Simulation summary

| crystal | space group | system | theory | remark | result | expt. |
|---|---|---|---|---|---|---|
| Sc8PSe4S3 | R-3m | - | r2SCAN | - | formation enthalpy -2.0 eV per atom | - |
| InAlS2 | C2/m | - | r2SCAN+rVV10 | - | mean In Bader volume 29.9 Å^3; mean Al Bader volume 5.0 Å^3; mean S Bader volume 32.4 Å^3 | - |
| LaAu2In | P63/mmc | - | r2SCAN | - | Im ε_inter at ħω = 0.5 eV 78; Im ε_inter at ħω = 0.75 eV 51; Im ε_inter at ħω = 1 eV 27; Im ε_inter at ħω = 1.25 eV 15; Im ε_inter at ħω = 1.5 eV 12; Im ε_inter at ħω = 2 eV 12 | - |
| Ag5Zn2Ga2 | P-1 | - | r2SCAN | - | gallium 4p occupation number per atom 2.6; normalized first moment of the occupied Ga 4p projected density of states about E_F -3.78 eV | - |
| Ba2CaGa2 | R-3m | - | r2SCAN | - | mean imaginary part of the interband dielectric function from 800 to 2500 nm 20 | - |
| Co4AlSe8 | F-43m | - | r2SCAN | - | Re(ε) at 633 nm 7.0; imaginary part of the dielectric function at 633 nm 14 | - |
| CaLa2Se4 | I-42d | - | r2SCAN+rVV10 | - | modulus of rigidity 33.4 GPa; modulus of elasticity 84.9 GPa; Poisson ratio (ν) 0.27; mass density 5.75 g/cm^3; hydrostatic bulk modulus 61.9 GPa; A^U 0.26 | - |
| Ca4YSe5 | I4/mmm | - | r2SCAN+rVV10 | - | computed band gap 0.0 eV | - |
| Na3Ca2YbBiSb2 | Amm2 | 121Sb Mössbauer spectrum | r2SCAN+rVV10 | - | antimony isomer shift referenced to InSb 1.51 mm/s; antimony nuclear quadrupole coupling e²Qq -1.10 mm/s; V_zz(Sb) 2.52 ×10²¹ V/m²; η_Q(Sb) 0.56 | - |
| CuNb4S8 | P63/mmc | - | r2SCAN | - | plasma frequency 1.78 eV; √⟨v_F²⟩ 1.96 ×10⁵ m/s; ρλ 33.9 ×10⁻¹⁶ Ω m²; ω_p,min 1.15 eV; ω_p,max 2.02 eV; resistivity–mean free path product along the best axis 27.5 ×10⁻¹⁶ Ω m² | - |
| ScPdAu | I4mm | - | r2SCAN | - | Fermi-level DOS projected onto Sc 3d orbitals (per eV per Sc atom) 0.87; Fermi-level DOS projected onto Pd 4d orbitals (per eV per Pd atom) 0.12; Fermi-level DOS projected onto Au 5d orbitals (per eV per Au atom) 0.039 | - |
| Cs4Dy3HoSe8 | R-3m | - | r2SCAN+rVV10 | - | energy above the convex hull 3 meV per atom; mass density 5.95 g/cm^3 | - |
| Ir4Au2B3 | Amm2 | - | r2SCAN | - | volume per atom 13 Å³/atom | - |
| 3R-WS2 | R3m | - | r2SCAN+rVV10 | - | modulus of rigidity 42.1 GPa; modulus of elasticity 102 GPa; Poisson ratio (ν) 0.22; mass density 7.58 g/cm^3; hydrostatic bulk modulus 39.2 GPa; A^U 6.7 | density = 7.73 g/cm³ (3R); WS2 (P63/mmc): Young's modulus = 302.4 GPa (monolayer), bulk modulus = 61 GPa |
| La2RhPdP2O2 | P-4m2 | - | r2SCAN | - | volume-normalized absorption cross section of a small nanosphere in water (400–700 nm) 14 μm²/μm³; volume-normalized absorption cross section of a small nanosphere in water (700–1350 nm) 14 μm²/μm³ | - |
| Sc4Zn | I4/mmm | - | r2SCAN | metallic, and in good metals electrons carry most of the heat | bulk modulus divided by modulus of rigidity 1.69; longitudinal elastic wave velocity (v_l) 5.60 km/s; v_t 3.22 km/s; average sound velocity 3.58 km/s; characteristic Debye temperature Θ 376 K; amorphous limit of the lattice thermal conductivity 0.84 W/(m·K) | - |